Formula; System; Theory; Remark; Oxygen 1s ionisation energy referred to the adsorbate-free surface's vacuum level after calibration against a single measured line [eV]; O 1s binding energy shift relative to the substrate peak [eV]; O 1s CLS in the initial-state approximation, relative to the substrate peak [eV]; Final-state relaxation term in BE(O 1s) − BE(substrate O 1s) [eV]
(101) face of alpha-cristobalite SiO2 carrying 4.9 hydroxyls per square nanometre as single silanols; "surface O atom (bonded to H and Si, and to Hf of the adsorbate; level with the adsorbate-free surface's top heavy atom) beside the adsorbed product of the step O-HfCl3* + HCOOH → O-HfCl2(O2CH)* + HCl (earlier: HfCl4 binds at O-H and loses Cl as HCl), 0.61 nm⁻² coverage"; r2SCAN ΔSCF on r2SCAN+rVV10 geometries; "its lab check passed, but had no case like this; the product may have lower forms"; 539.58; 1.61; 1.43; 0.18